DFT results

monoclinic RhTi5 (C2/m)
functional: DFT-r2SCAN
enthalpy of formation: -0.30 eV/atom

HfGe2SiO8 (Pmmn)
functional: MACE-MPA-0 (machine-learned potential)
enthalpy of formation: -2.43 eV/atom

tetragonal Al4Hf2Y (I4/mmm)
functional: DFT-HSE06
remark: doubtful: it includes the strain energy of another functional's geometry
enthalpy of formation: -0.46 eV/atom

orthorhombic CdPb4Se5 (Immm)
functional: DFT (LDA)
remark: doubtful: it includes the strain energy of another functional's geometry
enthalpy of formation: -0.54 eV/atom

triclinic C7H7ClO4 (P-1)
functional: r²SCAN+D4
remark: doubtful: it includes the strain energy of another functional's geometry
enthalpy of formation: -0.57 eV/atom

trigonal PbLi2F6 (P321)
functional: PET-MAD-S 1.6 (machine-learned potential)
enthalpy of formation: -2.61 eV/atom

monoclinic AlIn3N2As2 (Cm)
functional: vdW-DF-cx
remark: doubtful: it includes the strain energy of another functional's geometry
enthalpy of formation: -0.24 eV/atom

orthorhombic PtRu5CoW5 (Imm2)
functional: rVV10
remark: doubtful: it includes the strain energy of another functional's geometry
enthalpy of formation: 0.05 eV/atom

trigonal Mo3ZrS2Te6 (P3m1)
functional: MS-PBEl
remark: doubtful: it includes the strain energy of another functional's geometry
enthalpy of formation: -0.44 eV/atom

hexagonal Ga3Cu2Ti3 (P-62m)
functional: SCAN
remark: doubtful: it includes the strain energy of another functional's geometry
enthalpy of formation: -0.38 eV/atom

tetragonal Mo2Co4AlTa (P-4m2)
functional: RPA@r²SCAN
enthalpy of formation: 0.09 eV/atom

monoclinic SnCd2Se3S (Cm), Cm ordering, 50% unlike pairs
functional: DFT-PBEsol
enthalpy of formation: -0.41 eV/atom